Calculated properties

Compound & Symmetry & Functional & Remark & Enthalpy of mixing ΔH$_{mix}$ from the R3m end members ScTi$_3$Co$_8$ and ScTi$_3$Ni$_8$ [meV atom⁻¹] \\
\hline
ScTi3Co4Ni4 & Cm & SOGGA & doubtful: it includes the strain energy of another functional's geometry & 31.66 \\
ScTi3Co6Ni2 & R3m & r2SCAN & doubtful: the cell and its end members may not have kept one structure & -88.60 \\